At the r2SCAN level, Na2Al2GeSb (space group P4mm, #99) shows a difference in reflectivity between polarization directions at a wavelength of 633 nm of 7 points. According to r2SCAN, the rhodium vanadium oxide RhVO4 (space group I4_1md, #109) has an electronic dielectric constant of 15.58, a frequency of the lowest-lying optic mode at the zone centre of -148 cm⁻¹, a frequency of the highest optical mode at the Γ point (LO–TO splitting included) of 811 cm⁻¹, a largest principal component of the Born dynamical charge on vanadium of 8.48 e and a maximum refractive index n over all polarization directions of 4.11. At the r2SCAN level, the zinc beryllium sulfide ZnBeS2 (space group Pna2_1, #33) shows a crystallographic density Dx of 3.42 g/cm^3, a signed distance to the hull of all other phases (positive above) of 14 meV atom⁻¹ and an E_coh per atom of 3.88 eV/atom. At the r2SCAN level, the dysprosium copper germanide Dy2Cu2Ge3 (space group Cmcm, #63) (remark: 4f moments left out) shows a net spin moment of 0.00 μB/atom. According to r2SCAN+rVV10, the silver bismuth telluride AgBi5Te2 (space group R3m, #160) has a bulk modulus B0 of 38 GPa. At the r2SCAN level, the zinc gallium aluminum oxide ZnGaAlO4 (space group Imma, #74) shows a volume of 9.9 Å³ per atom. At the r2SCAN level, the tin iodide SnI2 (space group P4_2/mnm, #136) shows a computed band gap of 1.33 eV. When SnI2 (C2/m) is measured, the band gap is 2.4 eV. At the r2SCAN level, Ba2InUS6 (space group Pmn21) shows a largest site-resolved magnetic moment of 1.19 μ_B, a saturation magnetization of 0.00 T and a magnetic energy difference ΔE = E_other − EFM (lowest-energy other order) of -4 meV per magnetic atom. According to r2SCANh, Cs3Hf3Ge3TaO16 (space group R3m, #160) has a ΔHf of -2.78 eV/atom. According to r2SCAN, delafossite YCuO2 (space group R-3m, #166) has a bulk modulus B0 of 128 GPa. According to r2SCAN+rVV10, the zirconium titanium oxide ZrTi2O6 (space group P1, #1) has a shear modulus of 55 GPa and an E-modulus of 147 GPa. According to GW (G0W0@r2SCAN), Ag4CdP12 (space group P21/c) (start: r²SCAN) has a computed band gap of 1.17 eV. According to ensemble Monte Carlo (on r2SCAN's valleys corrected by HSE06), CuIn5Se8 (space group P-42m) (bands: hse06, direction: fastest, kelvin: 300, field: 20, length: 50) has a peak drift velocity vp of electrons of 1.51 10⁷ cm/s, an E-field to attain 90% of max. electron velocity of 15 kV/cm, a field Ep at the maximum of the electron velocity-field characteristic of 19 kV/cm, an electron drift velocity reduction from E_peak to 2E_peak of 27 %, a drift velocity of electrons in an electric field of 20 kV/cm of 1.50 10⁷ cm/s and a mean electron energy ⟨E⟩ (F = 20 kV/cm) of 0.297 eV. According to r2SCAN, MgZn4InAlO8 (space group Pm) has a ΔHf of -2.12 eV/atom. According to r2SCANh, the potassium lithium hafnium oxide KLiHfO3 (space group Cmcm, #63) has a volume of 14.1 Å³ per atom. At the HSE06 level, wurtzite AlSb (space group P6_3mc, #186) shows a computed band gap of 1.62 eV. In experiments on AlSb (F-43m), the band gap is 1.63 eV (300 K, bulk).